1. Y2Ni3AuGe4 (No. 115): r2SCAN colour CIELAB (L*) 73, colour CIELAB (a*) 3, colour CIELAB (b*) 1, colour CIELAB (C*) 3
2. Y2Pt3CuAl4 (P-4m2): r2SCAN colour CIELAB (L*) 83, colour CIELAB (a*) 0.00, colour CIELAB (b*) 11, colour CIELAB (C*) 11
3. Mg4Pd5Al (No. 123): r2SCAN colour CIELAB (L*) 83, colour CIELAB (a*) 2, colour CIELAB (b*) 14, colour CIELAB (C*) 14
4. Hf4Zn2CN (P-3m1): r2SCAN colour CIELAB (L*) 74, colour CIELAB (a*) 5, colour CIELAB (b*) 4, colour CIELAB (C*) 6
5. BaPd6Ag6 (No. 71): r2SCAN colour CIELAB (L*) 78, colour CIELAB (a*) 3, colour CIELAB (b*) 6, colour CIELAB (C*) 6
6. Ta6VAl (No. 200): r2SCAN colour CIELAB (L*) 82, colour CIELAB (a*) 1, colour CIELAB (b*) 2, colour CIELAB (C*) 2
7. In6GaBi4 (No. 187): r2SCAN+rVV10 colour CIELAB (L*) 89, colour CIELAB (a*) 2, colour CIELAB (b*) -3, colour CIELAB (C*) 4
8. BaAg2 (No. 141): r2SCAN colour CIELAB (L*) 85, colour CIELAB (a*) -4, colour CIELAB (b*) 14, colour CIELAB (C*) 15
9. ZrTi2Co (No. 62): r2SCAN colour CIELAB (L*) 81, colour CIELAB (a*) -1, colour CIELAB (b*) 2, colour CIELAB (C*) 2
10. BaCa3Mg4 (No. 123): r2SCAN colour CIELAB (L*) 80, colour CIELAB (a*) -2, colour CIELAB (b*) 0.00, colour CIELAB (C*) 2
11. InSnSb (No. 160): r2SCAN+rVV10 colour CIELAB (L*) 88, colour CIELAB (a*) 0.00, colour CIELAB (b*) -1, colour CIELAB (C*) 1
12. BiIrS2 (No. 166): r2SCAN colour CIELAB (L*) 71, colour CIELAB (a*) -3, colour CIELAB (b*) 1, colour CIELAB (C*) 3
13. Hf6IrGa2 (No. 189): r2SCAN colour CIELAB (L*) 75, colour CIELAB (a*) 1, colour CIELAB (b*) 0.00, colour CIELAB (C*) 1
14. LuPdAs (P-62m): r2SCAN colour CIELAB (L*) 72, colour CIELAB (a*) 3, colour CIELAB (b*) 1, colour CIELAB (C*) 3
15. NiPt2Te6 (No. 12): r2SCAN+rVV10 colour CIELAB (L*) 77, colour CIELAB (a*) 0.00, colour CIELAB (b*) 1, colour CIELAB (C*) 1
16. AcIr3Ge2 (P6/mmm): r2SCAN colour CIELAB (L*) 81, colour CIELAB (a*) -3, colour CIELAB (b*) 16, colour CIELAB (C*) 16